Computed values

ScNi₅ (F4̄3m) (+1.6% equibiaxial strain in (111)) was studied in HISS, where its DOS within ~0.2 eV of EF equals 0.672 states/eV per atom, its strain energy equals 5.106 meV/atom and its average in-plane normal stress (+ tensile, − compressive) equals 4.422 GPa.